RuCuZn6 in Cmmm by r2SCAN => ruthenium 4d density of states at the Fermi energy per eV per ruthenium atom 1.20, copper 3d density of states at the Fermi energy per eV per copper atom 0.073, zinc 3d density of states at the Fermi energy per eV per zinc atom 0.011